PET-MAD-S 1.6 (machine-learned potential) predicts that the AgInSSe (11-20) surface [No. 160] (thickness t = 7.7 Å) has a surface energy σ of 0.28 J/m².